{"formula": "clean Si(001)-(2×1) surface", "case": "band of the skeletal bend at C bonded to four Si (mixed with the C-Si stretch of SiH3 bonded to C; one mode per cell) at the reacting site after the step SiH4(g) → SiH3* + H* (at the two atoms of one dimer (bare Si and bare C)), cell area 2.4 nm²", "xc": "GGA-PBEsol", "remark": "the product may have lower forms", "wave number (harmonic) [cm⁻¹]": 723}
{"formula": "amorphous InGaZnO4 of low density (5.24 g/cm³)", "case": "O atom (bonded to 1 In and 2 Ga; 2.74 Å from the defect) at an O vacancy holding two H (charge 0; as two H on metals; the missing O was bonded to 2 In and 1 Ga; nearest metals Ga at 1.8 Å, In at 2.3 Å, In at 2.4 Å, Ga at 3.2 Å and Ga at 3.4 Å)", "xc": "LAK on r²SCAN geometries", "remark": "such values missed their lab check; a learned potential made the glass", "¹⁷O C_Q [MHz]": 4.35}
{"formula": "amorphous Al2O3 with a surface OH density of 7.2 nm⁻²", "case": "C atom (bonded to 3 H and C; one of 3 alike) of intact adsorbed tBuOH, coverage 0.90 × 10¹⁴ cm⁻²", "xc": "r²SCAN ΔSCF on r²SCAN+rVV10 geometries", "remark": "one small patch, and a learned potential made the glass; the surface is metastable, as it has a lower form", "C 1s binding energy (referenced to the vacuum level of the adsorbate-free surface, calibrated to one measured line) [eV]": 290.74}
{"formula": "aluminum (Al)", "sg": "Fm-3m", "case": "cleavage along a (111) plane doped with Se at Al sites, Γ_Se = 3.63 nm⁻² (1 per 4 primitive 2D cells), cell charge q = 0, cleaved between atomic planes spaced by 2.30 Å", "xc": "r²SCAN+rVV10 on r²SCAN geometries", "remark": "not checked against measurements", "ideal work of separation to form two relaxed surfaces [J/m2]": 1.028}
{"formula": "a-Zn2SiO4", "case": "reaction Zn-O + H2O → Zn-OH + H-O of one molecule with one Zn-O bond, one representative site: d(Zn–O) = 2.07 Å, attacked Zn neighbors 5 O, leaving O neighbors 1 Si + 3 Zn, ∠Zn–O–X = 96°, 117°, 121° from this bond", "xc": "PBE0-D3(BJ) on r²SCAN+rVV10 geometries", "remark": "not checked against measurements; a learned potential made the glass; other bonds change too; the search is unsure in glasses with a metal", "reactant complex energy with respect to the isolated molecule and the empty glass [eV]": 0.59}
{"formula": "an interstitial N2 molecule in amorphous In-Ga oxide (In:Ga = 1:2)", "case": "mean over sites beside voids, Fermi level at the conduction band minimum, against N2 gas", "xc": "HSE06 (relaxed in HSE06)", "remark": "a learned potential made the glass; not checked against measurements; without dispersion", "formation energy in charge state 0 [eV]": 1.89}
{"formula": "N2H4* dissociation to NH2NH* and H* on the PhEt-covered Mo(110) surface (1.1 PhEt/nm²)", "case": "1.75 nm² cell, PhEt: ethylbenzene", "xc": "optB88-vdW//rev-vdW-DF2", "remark": "the same calculation in rev-vdW-DF2 missed its lab check on clean surfaces' barriers; the clean surface's cell may differ in width", "coverage-induced shift of the transition-state energy from its clean-surface value, both relative to the gas phase [eV]": 0.11}
{"formula": "gas-phase dissociation CMe → C + CH3", "xc": "ωB97M-V//ωB97X-D3(BJ)", "remark": "not checked against measurements", "bond dissociation energy at 0 K [eV]": 3.79}
{"formula": "wurtzite zinc(II) oxide", "sg": "P6_3mc", "case": "vacancy–Li complex (V_O–Li_Zn), charge -1, atom: Zn with 3 O at 2.02 Å and 2 Zn at 2.67 to 2.68 Å, 1.7 Å from the defect", "xc": "PBEsol ΔSCF on r²SCAN geometries", "remark": "such values missed their lab check, which had only other elements", "Zn 2p core-electron binding energy shift (ΔCEBE) relative to the pristine lattice [eV]": -0.09}
{"formula": "NiCp2 adsorbed on α-cristobalite SiO2(101) with 2.4 OSiMe3 and 2.4 OH per nm²", "case": "non-dissociative adsorption, θ = 0.61 nm⁻²", "xc": "r²SCAN+rVV10", "remark": "not checked against measurements; one of several forms of this termination; at best metastable, as a reacted form is lower in r2SCAN+rVV10", "adsorption energy (negative if bound) [eV]": -0.46}
{"formula": "amorphous 2:1:3 indium-gallium-zinc oxide", "case": "Ga atom (bonded to 4 O; 3.77 Å from the defect) at interstitial H (charge -1; as H on metal; nearest metals Zn at 1.7 Å, In at 2.0 Å, Zn at 3.0 Å, In at 3.0 Å and Zn at 3.5 Å)", "xc": "LAK on r²SCAN geometries", "remark": "such values missed their lab check; a learned potential made the glass; usually not the lowest form at this charge", "C_Q (e²qQ/h) of ⁷¹Ga [MHz]": -9.4}
{"formula": "Al3Ir", "sg": "P63/mmc", "case": "antisite disorder, long-range order parameter 0.00, where 1 is ordered and 0 random, atoms at rest, averaged over directions", "xc": "r²SCAN + Kubo-Greenwood on PBEsol geometries", "remark": "not checked against measurements; the perfect host distorts too; the lattice partly rebuilt itself on relaxing; a cell changed shape, which a film might not allow; not fully relaxed", "residual (zero-temperature) resistivity [μΩ-cm]": 206}
{"formula": "copper (Cu)", "sg": "Fm-3m", "case": "I_i migration, at the energy minimum I displaces one Cu atom and sits on its lattice site", "xc": "r²SCAN+rVV10 + harmonic transition-state theory on rescaled r²SCAN geometries and vibrations", "remark": "not checked against measurements; the small cell strains the interstitial, raising its energy; the small cell strains the saddle, raising its energy; most of the impurity would be trapped at vacancies, so a measured diffusivity would be lower", "log10 of the diffusion coefficient in m²/s at 100 °C": -21.4, "log10 of the diffusion coefficient in m²/s at 400 °C": -15.2, "log10 of the diffusion coefficient in m²/s at 800 °C": -12.3, "diffusion E_a (local Arrhenius slope, 400 °C) [eV]": 1.03, "log10 of the diffusion pre-exponential factor D_0 (m²/s) at 400 °C": -7.5}
{"formula": "Langmuir–Hinshelwood reaction PtCl2(CO)2* + H* → PtCl(CO)2* + HCl* on the Si termination of PtSi(011) (axis convention b < a < c)", "xc": "RPBE//rev-vdW-DF2", "remark": "this method puts whole depositions too far uphill; a pose with a barely broken bond is lower; a bond is so stretched that an adsorbate may be little more than its pieces", "reaction energy relative to isolated adsorbed species, without coadsorbate interactions [eV]": 0.24}
{"formula": "the aqueous cleavage of the Si-C bond of Si(OH)3-CH3 (a cluster model of a low-k organosilicate) by HF with H3O⁺", "case": "3 further explicit waters, etchant at 1 mol/L, its parts already together, associative path", "xc": "ωB97M-V/C-PCM//B3LYP-D4", "remark": "this method missed its lab check", "Gibbs free energy barrier at 25 °C (largest rise from the reactants or any preceding minimum) [kJ mol⁻¹]": 161.6, "log10 k (Eyring, per bond, k in s⁻¹, 25 °C, 1 M preassociated etchant)": -15.5}
{"formula": "single-atom Al on a free-standing graphene monolayer with a 4-atom vacancy (central C + 3 first neighbours)", "case": "initial adsorption site, periodic layer of 68 atoms per supercell", "xc": "r²SCAN+rVV10", "work function on the adatom side of the sheet [eV]": 4.83}